DFT results

According to r2SCAN+rVV10, LiLaCaS3 in C2/m has a directionally averaged hole effective mass (harmonic mean) of 1.482 m₀. According to DFT-LDA, Ga2In2SSe3 in Pm (-3% biaxial strain in the (001) plane, other dimensions held) has a strain-induced change in total energy of 16.70 meV atom⁻¹ and an average of the two in-plane principal stresses (tension taken as positive) of -3.787 GPa. According to hybrid DFT (HSE06), AlGaN2 in P4/mmm (at 12 GPa) has an average volume per atom of 8 Å³/atom. According to vdW-DF-C09, VNbWC3 in I4mm (+0.5% uniaxial strain along [100]) has a D(E) averaged from about 0.2 eV below to about 0.2 eV above EF of 0.472 states/eV per atom. At the DFT (r2SCAN) level, Ag3ScAs2O8 in C2/m (+1% uniaxial strain along [010]) shows an ε∞ (isotropic average) of 4.076 and a direction-averaged n(0) of 2.019. At the MACE-MPA-0 (machine-learned potential) level, Al4NiPtRh2 in R-3m (+3% shear strain between [1-100] and [0001]) shows a strain-induced change in total energy of 1.734 meV atom⁻¹ and a shear stress component of 1.395 GPa. At the DFT (r2SCAN) level, Sn2Ba3O7 in Cmmm shows a lowest zone-center optical phonon frequency (negative if imaginary) of 28.08 cm^-1, an ε∞ (isotropic average) of 4.087 and a direction-averaged n(0) of 2.022. According to DFT-LDA, BaMgO2 in P4/nmm (remark: doubtful) has a directionally averaged hole effective mass (harmonic mean) of 1.507 m₀.